Computed values

Cs₄RbAt₅ (Immm, #71)
functional: r2SCAN+rVV10
average net Bader charge per Cs atom: 0.79 e
average net Bader charge per Rb atom: 0.82 e
average net Bader charge per At atom: -0.80 e